At the DFT-PBEsol level, GaAu2Sb [R-3m] shows a Debye characteristic temperature from elastic data of 159.1 K.
According to DFT-HSE06, Fr2NaBiH2F4 [I4/mmm] has a Debye characteristic temperature from elastic data of 184.7 K.
According to DFT-HSE06, TaNbAsP [Pmm2] has a Debye characteristic temperature from elastic data of 452.0 K.
According to DFT-HSE06, Si4GeSn3 [Cmm2] has a Debye characteristic temperature from elastic data of 359.7 K.
At the Stillinger-Weber (force field) level, CdZn3STe3 [Amm2] shows a Debye characteristic temperature from elastic data of 235.3 K.
According to DFT-PBEsol, Na2YAgI5Br [P1] has a Debye characteristic temperature from elastic data of 100.2 K.
At the PET-OMat-S+D3(BJ) (machine-learned potential) level, In2Al2P3Sb [Pmm2] shows a Debye characteristic temperature from elastic data of 304.4 K.
According to PET-OMat-S (machine-learned potential), MnFe5Al3 [Fmm2] has a Debye characteristic temperature from elastic data of 520.2 K.
At the DFT-PBEsol level, Cu2HgI4 [P-42m] shows a Debye characteristic temperature from elastic data of 134.3 K.
According to DFT-r2SCAN, VPd2Ag [P4/mmm] has a Debye characteristic temperature from elastic data of 321.0 K.
According to DFT-PBEsol, MgCd3S2Te2 [Cm] has a Debye characteristic temperature from elastic data of 192.6 K.
According to DFT-PBEsol, Sc8Si3C3 [C2] has a Debye characteristic temperature from elastic data of 481.3 K.
At the DFT-PBEsol level, KTlCu2Cl4 [I222] shows a Debye characteristic temperature from elastic data of 132.7 K.
At the DFT-PBEsol level, Ca4AsTe2Cl [I4/mmm] shows a Debye characteristic temperature from elastic data of 269.1 K.
At the DFT-PBEsol level, LaSc2In2N5 [C2/m] shows a Debye characteristic temperature from elastic data of 479.3 K.
According to PET-OMAD-S (machine-learned potential), GaAl2B2N5 [Imm2] has a Debye characteristic temperature from elastic data of 980.8 K.
At the PBEsol+SOC level, BaAsH [P21/m] shows a Debye characteristic temperature from elastic data of 220.9 K.
According to DFT-PBEsol, CoAl3 [Cmcm] has a Debye characteristic temperature from elastic data of 527.4 K.
At the DFT-PBEsol level, Mg5Zn2O7 [I4/mmm] shows a Debye characteristic temperature from elastic data of 760.0 K.
At the DFT-PBEsol level, tetragonal TiIr shows a Debye characteristic temperature from elastic data of 351.5 K.
According to DFT-PBEsol, Au2AgPd3In2 [C222] has a Debye characteristic temperature from elastic data of 208.3 K.
According to DFT-PBEsol, BaCuTe2 [I-4m2] has a Debye characteristic temperature from elastic data of 198.6 K.
According to HISS, YAuP [P-6m2] has a Debye characteristic temperature from elastic data of 296.2 K.
At the DFT-HSE06 level, VPd2Au [P4/mmm] shows a Debye characteristic temperature from elastic data of 257.3 K.
At the DFT-PBEsol level, YScAu4 [C2/m] shows a Debye characteristic temperature from elastic data of 240.3 K.
At the vdW-DF3-opt2 level, CsRbV2N4 [F-43m] shows a Debye characteristic temperature from elastic data of 392.6 K.
According to PET-MAD-S 1.6 (machine-learned potential), beta-tin nitride has a Debye characteristic temperature from elastic data of 315.7 K.
According to DFT-r2SCAN, CoAsTe [Pmn21] has a Debye characteristic temperature from elastic data of 404.0 K.
At the DFT-r2SCAN level, ZnAl3 [I4/mmm] shows a Debye characteristic temperature from elastic data of 396.6 K.
At the DFT-PBEsol level, ScIn2N3 [P-3m1] shows a Debye characteristic temperature from elastic data of 561.3 K.
According to DFT-PBEsol, KRbNa2S2 [P4mm] has a Debye characteristic temperature from elastic data of 255.2 K.
At the DFT-PBEsol level, K2GaInO4 [P2/m] shows a Debye characteristic temperature from elastic data of 457.8 K.